Computed values

According to r2SCAN+rVV10, the reaction Si2Cl6 → SiCl3* + SiCl3* at a full inhibitor layer of aniline (bound by aniline → C6H6N* + ½ H2; 4.5 per nm²) on clean (100) surface of TiN (in-plane cell area 1.78 nm²) (remark: other bonds change too; the inhibitors move aside, over an unknown barrier) has a reacting Si-Si distance at the transition state of 3.63 Å and a reacting Si-Ti distance at the transition state of 2.85 Å.